First-principles data

ordered Ga0.875Al0.125As in No. 216, Zn interstitial (Zn_i), ordered alloy, chemical potentials referenced to the elemental phases
functional: DFT-HSE06
remark: a lower state may be missing; not checked against measurements
formation energy with the Fermi level at midgap: 2.23 eV
equilibrium charge state for a mid-gap Fermi level: 2 e
defect formation energy at the valence band maximum (q = +2): 0.74 eV
defect formation energy at the valence band maximum (q = +1): 1.81 eV
defect formation energy at the valence band maximum (q = 0): 2.90 eV

missing O atom with N added, near the boundary of amorphous HfO2 on amorphous In3GaZn2O8, 2.9 Å deep in a-In3GaZn2O8, measured from interface 1
functional: DFT-HSE06
remark: one site in one model; includes a wider rearrangement of the stack; its depth differs with its charge; this method missed its lab check
+4/+3 CTL referenced to the VBM of amorphous In3GaZn2O8: 1.25 eV

cubic diamond (carbon), As–Mg complex (As_C–Mg_C), charge +1, atom: As with 6 C at 1.86 to 2.32 Å and 1 Mg at 2.21 Å, part of the defect
functional: r2SCAN ΔSCF
remark: such values missed their lab check; one k-point can split like atoms by about 0.3 eV
As 3d core-level shift with respect to As_C in the +1 charge state: -0.89 eV
initial-state contribution to the As 3d core-level shift relative to substitutional As on the C site in charge state +1: -0.43 eV
final-state component of the As 3d CLS (vs. As_C with q = +1): -0.46 eV

monoclinic zirconium oxide, Cl–Ta complex (Cl_O–Ta_Zr), charge 0, spin 1, on the O site with 3 Zr at a mean 2.09 Å, about C1 symmetry, nucleus: O with 2 Zr at 2.05 to 2.08 Å and 1 Ta at 2.14 Å, 2.14 Å from the atom with the most spin
functional: DD-PBE0 on HSE06 geometries
a_iso(¹⁷O): 2.43 MHz
¹⁷O anisotropic hfi parameter (A∥ − a)/2: 1.34 MHz
eQV_zz/h at the ¹⁷O nucleus: -2.07 MHz
local spin population from Voronoi analysis: 0.067 electrons

gaseous GaH2(OH2), name: aquadihydridogallium
functional: binary-encounter-Bethe (BEB) theory on G0W0 levels//ωB97X-D3(BJ)
remark: not checked against measurements
total ionization cross section at an incident electron energy of 8 eV: 0.185 Å²
total ionization cross section at an incident electron energy of 10 eV: 0.584 Å²
total ionization cross section at an incident electron energy of 12 eV: 1.12 Å²
total ionization cross section at an incident electron energy of 15 eV: 2.00 Å²
total ionization cross section at an incident electron energy of 20 eV: 3.42 Å²
total ionization cross section at an incident electron energy of 30 eV: 5.33 Å²

an N vacancy near the interface of SiO2 on Si3N4 (model 2), 6.3 Å into the amorphous Si3N4 from interface 2, at a site bonded to 3 Si
functional: DFT-r2SCAN
remark: one site in one model; its rebonding leaves an atom further out short of a bond; the same calculation in HSE06 missed its lab check
defect effective U parameter centered on charge state +2: 0.79 eV

Mo(110)/double-layer graphene coincidence interface containing Ta, substituting for Mo 1.1 Å from the interface plane, one solute atom per 1.12 nm², matched at 16:22 surface cells, rotated by 6.2°, graphene strained by -0.1% and -2.6%
functional: r2SCAN+rVV10
remark: not checked against measurements; an idealized interface, with no sites tried inside the graphene
E_seg relative to a substitutional site in bulk Mo (negative if bound): -0.07 eV

Ir(111), with a quarter layer of O in fcc hollows (2×2), C atom (in CO; bonded to O, and to O of the surface) of reacted Cr(CO)6 (split into C4CrO4 (on Ir), CO2 (with O from the slab, with no bond to the surface) and CO (on Ir)), coverage 0.98 per nm²
functional: RPBE ΔSCF on r2SCAN+rVV10 geometries
remark: its lab check passed, but had no case like this; other products may be lower
C 1s core-level binding energy (CLBE, Fermi-level reference, aligned to one measured peak): 288.71 eV

rutile germanium oxide in No. 136, substitutional Cd on the Ge site (Cd_Ge), charge -1, spin 1/2, about D2h symmetry, nucleus: Ge with 6 O at 1.87 to 1.91 Å, 5.76 Å from the atom with the most spin, mean of 2 alike
functional: DD-PBE0 on HSE06 geometries
remark: the sign means little, as η is near 1
e²qQ/h of ⁷³Ge: -19.6 MHz

magnesium and tungsten co-doped Hf0.5Zr0.5O2, monoclinic P21/c polymorph, 6.25% and 6.25% of cation sites respectively, zero stress, one Hf14Zr14Mg2W2O64 special quasirandom structure (SQS)
functional: DFT (LDA)
remark: not checked against measurements
orientationally averaged ε∞: 5.24

a single Hf adatom at a close-packed step of Ni(100)
functional: RPBE
remark: the adatom is metastable, as it's lower once it enters or rearranges the surface
adatom energy at the step bottom relative to the terrace: -0.614 eV

amorphous InZnO_x (In/Zn = 1/3), O atom (bonded to 2 In and 2 Zn; 3.24 Å from the defect) at an O vacancy holding one H (charge +1; as H on metal; the missing O was bonded to 3 In and 1 Zn; nearest metals In at 2.0 Å, In at 2.3 Å, Zn at 2.6 Å, In at 2.7 Å and In at 3.6 Å)
functional: DFT-r2SCAN
remark: such values missed their lab check; a learned potential made the glass
nuclear quadrupole coupling constant C_Q of ¹⁷O: -2.12 MHz
electric-field-gradient (EFG) asymmetry η: 0.60

interstitial carbon near the 4H-SiC(1-100)/SiO2 interface, 6.2 Å into the 4H-SiC from interface 2, bonded to 1 C + 2 Si at charge +2, bonded to 4 Si at charge -2, Fermi level at the VBM of 4H-SiC, against graphite
functional: DFT-HSE06
remark: one site in one model; its depth differs with its charge; not checked against measurements
E^f (q = -1): 8.77 eV

zinc-blende gallium(III) arsenide, Ti interstitial (Ti_i), charge +1, spin 3/2, about Td symmetry, nucleus: Ga with 4 As at 2.45 to 2.46 Å, 8.39 Å from the atom with the most spin, mean of 24 alike
functional: DFT-HSE06
remark: the isotropic part lacks core polarization
gallium-69 hyperfine parameter along the principal axis of weakest coupling: 1.47 MHz
gallium-69 hyperfine parameter along the principal axis of second-strongest coupling: 1.50 MHz
⁶⁹Ga principal hyperfine coupling constant (largest in magnitude): 1.78 MHz

Bi adatom on W(110)
functional: r2SCAN+rVV10
remark: this method missed its lab check on metal adatoms
ΔE_ads from the free atom (negative = exothermic): -4.539 eV

rhombohedral yttrium oxide fluoride in No. 166, substitutional Rh on the Y site (Rh_Y)
functional: DFT-HSE06
nearest-neighbor Rh-O distance (charge state +3): 1.73 Å
distance of the Rh atom from the lattice site, charge +3: 0.26 Å
nearest-neighbor Rh-O distance (charge state +2): 1.81 Å
distance of the Rh atom from the lattice site, charge +2: 0.29 Å
nearest-neighbor Rh-O distance (charge state +1): 1.89 Å
distance of the Rh atom from the lattice site, charge +1: 0.27 Å

Ti2AlN in P63/mmc, Ir on N's site
functional: DFT-r2SCAN
remark: not checked against measurements
heat of solution of iridium (references: bulk Ir, N2): 7.73 eV

polar orthorhombic (Pca21) ZrO2 with Al on 6.25% of the cation sites and H on 3.12% of the anion sites, zero stress, one Zr30Al2O62H2 special quasirandom structure (SQS)
functional: DFT (LDA)
remark: not checked against measurements
Hill-averaged bulk modulus: 208 GPa
Hill-averaged shear modulus: 101 GPa

(CH3)2NNH2(ads) on PF3-precovered Rh(111) with a PF3 areal density of 3.0 × 10^14 cm⁻², 1.01 nm² of surface per periodic cell
functional: RPBE//rev-vdW-DF2
remark: the same calculation in rev-vdW-DF2 missed its lab check on clean surfaces
adsorption energy (negative values indicate binding): -0.41 eV
shift in adsorption energy vs. the clean surface (positive if weaker): -0.05 eV

hydroxylated MgO(111), with 13.1 bridging OH per nm², band of the Hf-O stretch of O bonded to Hf and three Mg (mixed with the Mg-O stretch of O bonded to Hf and three Mg; skeletal bend at Mg bonded to six O; one mode per cell) at the reacting site after the step O-H* + HfCl4 → O-HfCl3* + HCl, 0.9 nm² cell
functional: r2SCAN+rVV10
remark: not checked against measurements; the product may have lower forms
IR intensity per cell with the field normal to the surface: 42 km/mol

W on Ga's site with added H near the interface of amorphous Al2O3 on β-Ga2O3(-201), interface 1, 7.0 Å deep in β-Ga2O3
functional: DFT-r2SCAN
remark: one site in one model; one charge is only metastable; the passivant doesn't stay bonded at the defect; its depth differs with its charge; not checked against measurements
(+1/0) CTL referenced to the VBM of β-Ga2O3: 3.14 eV

gaseous SnMe3(NCO), name: (isocyanato)trimethyltin
functional: binary-encounter-Bethe (BEB) theory on G0W0 levels//ωB97X-D3(BJ)
remark: this method missed its lab check
maximum total electron-impact ionization cross section: 18.0 Å²

underdense amorphous InGaZnO4 of density 4.75 g/cm³, hydroxyl's O at interstitial H (charge +1)
functional: r2SCAN with a full core hole
remark: such values missed their lab check; a learned potential made the glass; some sites aren't minima in HSE06; some sites include a lasting rearrangement of the glass
O K-edge onset shift relative to the same atom without the defect, averaged over the 3 sites bonded to 2 In and 1 Ga: 1.80 eV
mean change in the O K-edge absorption threshold of each atom on introducing the defect, over the 3 O atoms bonded to 3 In: 2.21 eV
O K-edge onset shift relative to the same atom without the defect, averaged over the 3 sites bonded to 1 In and 1 Ga: 1.88 eV
per-atom defect-induced shift of the O K-edge onset, averaged over the 4 O sites coordinated by 1 In, 1 Ga and 1 Zn: 2.00 eV
O K-edge onset shift relative to the same atom without the defect, averaged over the 7 sites bonded to 1 In and 2 Zn: 1.94 eV

an isolated pair of neutral Ta and Pb atoms, lowest electronic state found, spin-unrestricted
functional: scalar-relativistic r2SCAN
twice the total spin projection (2S_z) at 1.6 Å: 3
twice the total spin projection (2S_z) at 2.4 Å: 3

fourth transition state in the aqueous cleavage of the Si-P bond of SiF3-PH2 (a cluster model of phosphorus-doped silicon) by HF2⁻, 3 further explicit waters, etchant at 1 mol/L, associative path; at this point: Si-P breaks
functional: ωB97M-V/SMD//B3LYP-D4
Wiberg bond index of the Si–P bond to the leaving group: 0.06
intrinsic atomic orbital partial charge on the central silicon atom: 2.08 e
IAO atomic charge on the departing P atom: 0.05 e

Si(100)-(2×1):F with one F per dimer Si atom, one impact of a neutral 25 eV Xe atom, normal incidence, aimed 0.1 Å from the highest Si atom, on a line passing 0.59 Å from an F 1.5 Å above the top and 0.10 Å from an Si at the top, slab at 0 K, at the moment of greatest force on the projectile
functional: DFT-r2SCAN
remark: not checked against measurements; one trajectory, not a mean
relative potential energy (reference: substrate at rest, projectile far from the surface): 4.33 eV

water-induced Si–O bond scission in aqueous Si(OH)2F-OSiH3 (a molecular model of SiO2), 2 additional explicit water molecules, pure water, associative mechanism
functional: LC-ωPBE-D3(BJ)/SMD//B3LYP-D4
remark: this method missed its lab check
Gibbs free energy of the reactant complex relative to the separated reactants at 25 °C: 10.7 kJ mol⁻¹
ΔG‡(TS1) vs. separated reactants (Si–O formation, 25 °C): 43.6 kJ mol⁻¹
G_rel of the 1st intermediate (adduct, T = 25 °C, referenced to separated reactants): 37.7 kJ mol⁻¹
relative free energy at 25 °C of the adduct formed as the second intermediate, with the sum of the isolated reactants set to zero: 61.3 kJ mol⁻¹
ΔG(separated reactants → adduct IM3) at 25 °C: 51.1 kJ mol⁻¹
ΔG_TS4 relative to the sum of the isolated reactants (Si-O scission, T = 25 °C): 54.5 kJ mol⁻¹

4H-SiC(000-1), with one H on each top C atom, after replacing 3.1 H per nm² by Cl, 0.98 nm² cell
functional: r2SCAN+rVV10
remark: on the hexagonally stacked one of this polytype's two terraces
back-bond scission count per cell: 0

MgZnO2, Pmc2₁ phase, with 6.25% of O replaced by Cl (2.6 × 10^21 cm^-3), ordered alloy, periodic array of neutral dopants, site beside 2 Mg and 2 Zn, at the undoped r2SCAN lattice, site symmetry m, no spin-orbit coupling
functional: LAK on r2SCAN geometries
remark: not checked against measurements; another form is close in energy, and other methods may prefer it
Fermi velocity relative to that of the undoped band, corrected for supercell zone folding: 1
spectral weight of the unfolded band at the Fermi surface: 95 %
Cl character of the band at the Fermi surface: 3.0 %
band weight on replaced host atom (undoped, at FS): 3.5 %

Si2H6 adsorbed on Si-terminated NiSi2(111) precovered with 8.7 Cl per nm², 1.15 nm² cell
functional: rev-vdW-DF2
remark: the surface itself rearranges
net charge of the adsorbed species by Bader analysis: 0.01 e
work function change upon adsorption, ΔΦ: 0.02 eV
harmonic ν_max of the adsorbate: 2171 1/cm

N-terminated rock-salt TaN(111) / C11b MoSi2(110) junction, written bottom/top, 7:3 surface unit cells matched, mismatch strain up to 2.6%, each crystal twisted by 19° from the previous one (close-packed rows)
functional: r2SCAN + Landauer transport
remark: this method missed its lab check on sharp joins of pure metals; an idealized interface; a layer is distorted or partly rebuilt; sensitive to the cell, as the crystal has few channels
areal resistance: 26.5 fΩ m²

Ge(110), with one H on each top Ge atom, etch step (*Ge)(*GeH)2Ge• + CF4(g) → (*Ge)(*GeH)2GeF + CF3(g) (the dangling bond taking F from CF4), 1.36 nm² cell
functional: r2SCAN+rVV10
remark: its k-points omit Γ, so the gap may be too wide
calculated band gap of the thin slab before the reaction step, including surface states: 0.81 eV
calculated thin-slab bandgap (transition state, surface states included): 0.99 eV
calculated Eg (thin slab with surface states, after the step, any gaseous product desorbed): 2.13 eV